tetragonal Ag3 Pd1 Y4 [P4/mmm, No. 123] by r²SCAN => plasma frequency 5.01 eV, rms Fermi velocity ⟨v_F²⟩^(1/2) 5.93 ×10⁵ m/s, bulk resistivity × electron mean free path 12.1 ×10⁻¹⁶ Ω m², minimum plasma frequency 4.87 eV, ω_p,max 5.08 eV, ρλ product along the best axis 11.4 ×10⁻¹⁶ Ω m²
monoclinic Te8 Y5 [C2/m, No. 12] by r2SCAN+rVV10 => plasma frequency 1.77 eV, rms Fermi velocity ⟨v_F²⟩^(1/2) 3.22 ×10⁵ m/s, bulk resistivity × electron mean free path 53.7 ×10⁻¹⁶ Ω m², minimum plasma frequency 1.36 eV, ω_p,max 1.97 eV, ρλ product along the best axis 43.4 ×10⁻¹⁶ Ω m²
orthorhombic Ce1 Ni4 Si1 [Cmmm, No. 65] by r²SCAN => plasma frequency 3.66 eV, rms Fermi velocity ⟨v_F²⟩^(1/2) 3.01 ×10⁵ m/s, bulk resistivity × electron mean free path 11.8 ×10⁻¹⁶ Ω m², minimum plasma frequency 3.16 eV, ω_p,max 4.20 eV, ρλ product along the best axis 9.41 ×10⁻¹⁶ Ω m²
monoclinic Ag8 Al3 [C2/m, No. 12] by r²SCAN => plasma frequency 7.63 eV, rms Fermi velocity ⟨v_F²⟩^(1/2) 12.0 ×10⁵ m/s, bulk resistivity × electron mean free path 10.4 ×10⁻¹⁶ Ω m², minimum plasma frequency 7.15 eV, ω_p,max 8.14 eV, ρλ product along the best axis 9.41 ×10⁻¹⁶ Ω m²
cubic Laves phase MgCu2 by r²SCAN => plasma frequency 7.85 eV, rms Fermi velocity ⟨v_F²⟩^(1/2) 9.40 ×10⁵ m/s, bulk resistivity × electron mean free path 7.96 ×10⁻¹⁶ Ω m²
monoclinic Cr2 Fe2 Ti1 Zr1 [Cm, No. 8] by r²SCAN => plasma frequency 1.57 eV, rms Fermi velocity ⟨v_F²⟩^(1/2) 1.63 ×10⁵ m/s, bulk resistivity × electron mean free path 36.1 ×10⁻¹⁶ Ω m², minimum plasma frequency 0.37 eV, ω_p,max 2.13 eV, ρλ product along the best axis 19.9 ×10⁻¹⁶ Ω m²
tetragonal Nd1 Ni2 P2 [I4/mmm, No. 139] by r²SCAN => plasma frequency 4.42 eV, rms Fermi velocity ⟨v_F²⟩^(1/2) 5.71 ×10⁵ m/s, bulk resistivity × electron mean free path 14.6 ×10⁻¹⁶ Ω m², minimum plasma frequency 4.19 eV, ω_p,max 4.84 eV, ρλ product along the best axis 12.1 ×10⁻¹⁶ Ω m²
hexagonal Ba1 Ga2 Si2 Sr1 [P6_3/mmc, No. 194] by r²SCAN => plasma frequency 3.58 eV, rms Fermi velocity ⟨v_F²⟩^(1/2) 5.79 ×10⁵ m/s, bulk resistivity × electron mean free path 22.6 ×10⁻¹⁶ Ω m², minimum plasma frequency 2.38 eV, ω_p,max 4.05 eV, ρλ product along the best axis 17.8 ×10⁻¹⁶ Ω m²
orthorhombic Co1 Zn1 Zr2 [Amm2, No. 38] by r²SCAN => plasma frequency 2.56 eV, rms Fermi velocity ⟨v_F²⟩^(1/2) 2.18 ×10⁵ m/s, bulk resistivity × electron mean free path 18.2 ×10⁻¹⁶ Ω m², minimum plasma frequency 1.95 eV, ω_p,max 3.10 eV, ρλ product along the best axis 13.3 ×10⁻¹⁶ Ω m²
hexagonal Al1 La6 Sb2 [P-62m, No. 189] by r2SCAN+rVV10 => plasma frequency 1.54 eV, rms Fermi velocity ⟨v_F²⟩^(1/2) 2.38 ×10⁵ m/s, bulk resistivity × electron mean free path 57.4 ×10⁻¹⁶ Ω m², minimum plasma frequency 1.21 eV, ω_p,max 2.05 eV, ρλ product along the best axis 35.9 ×10⁻¹⁶ Ω m²
tetragonal Al4 In1 Rh1 Y1 [P4/mmm, No. 123] by r²SCAN => plasma frequency 4.71 eV, rms Fermi velocity ⟨v_F²⟩^(1/2) 8.04 ×10⁵ m/s, bulk resistivity × electron mean free path 18.6 ×10⁻¹⁶ Ω m², minimum plasma frequency 3.38 eV, ω_p,max 5.25 eV, ρλ product along the best axis 15.2 ×10⁻¹⁶ Ω m²
orthorhombic Ir3 Sr3 Zn1 [Cmcm, No. 63] by r²SCAN => plasma frequency 2.71 eV, rms Fermi velocity ⟨v_F²⟩^(1/2) 3.59 ×10⁵ m/s, bulk resistivity × electron mean free path 27.1 ×10⁻¹⁶ Ω m², minimum plasma frequency 2.55 eV, ω_p,max 2.81 eV, ρλ product along the best axis 21.6 ×10⁻¹⁶ Ω m²
orthorhombic B4 Cr1 Sc1 [Pbam, No. 55] by r²SCAN => plasma frequency 0.78 eV, rms Fermi velocity ⟨v_F²⟩^(1/2) 2.35 ×10⁵ m/s, bulk resistivity × electron mean free path 195 ×10⁻¹⁶ Ω m², minimum plasma frequency 0.67 eV, ω_p,max 0.85 eV, ρλ product along the best axis 162 ×10⁻¹⁶ Ω m²
tetragonal Ca3 In1 Sn2 [P4/mmm, No. 123] by r²SCAN => plasma frequency 5.45 eV, rms Fermi velocity ⟨v_F²⟩^(1/2) 9.10 ×10⁵ m/s, bulk resistivity × electron mean free path 15.6 ×10⁻¹⁶ Ω m², minimum plasma frequency 3.85 eV, ω_p,max 6.09 eV, ρλ product along the best axis 12.6 ×10⁻¹⁶ Ω m²
monoclinic La8 Sb4 Te3 [C2/m, No. 12] by r2SCAN+rVV10 => plasma frequency 2.45 eV, rms Fermi velocity ⟨v_F²⟩^(1/2) 3.76 ×10⁵ m/s, bulk resistivity × electron mean free path 35.1 ×10⁻¹⁶ Ω m², minimum plasma frequency 2.32 eV, ω_p,max 2.57 eV, ρλ product along the best axis 32.9 ×10⁻¹⁶ Ω m²
orthorhombic F1 In1 [Pnma, No. 62] by r2SCAN+rVV10 => plasma frequency 1.86 eV, rms Fermi velocity ⟨v_F²⟩^(1/2) 5.83 ×10⁵ m/s, bulk resistivity × electron mean free path 92.9 ×10⁻¹⁶ Ω m², minimum plasma frequency 1.09 eV, ω_p,max 2.23 eV, ρλ product along the best axis 71.1 ×10⁻¹⁶ Ω m²